Simulation summary

## β-Mn-type Mo₃Al₂C, substitutional indium on the aluminum site, 1 out of 8
HSE results
average DOS within approximately ±0.4 eV of the Fermi level: 0.471 states/eV per atom

## Hf3Rh2PdGaAl2 (space group Amm2), (010) surface, 18.6 Å film
r2SCAN+D3(BJ)-ATM+SOC results
E_vac − E_F: 4.23 eV